Computed values

Calculations on Si<sub>5</sub>C (No. 156) (under 4 GPa pressure) with LDA yield an average volume per atom of 15.8 Å3/atom.